Computed values

Crystal	System	Functional	Remark	TS energy vs. gas-phase reactant [eV]
reaction HI* → H* + I* on Ru(0001) precovered with 1.9 (Cp) per nm²	in-plane cell area 1.59 nm²	optB88-vdW//rev-vdW-DF2	the same calculation in rev-vdW-DF2 missed its lab check on clean surfaces' barriers; any barrier to entering the layer is left out	-0.46
the reaction CH3CH2I* → C2H5* + I* on Ir(111) precovered with 1.9 (Cp) per nm²	1.61 nm² cell	rev-vdW-DF2	this method missed its lab check on clean surfaces' barriers; the layer has a lower arrangement that the search missed; any barrier to entering the layer is left out; further bonds break past the saddle	-0.64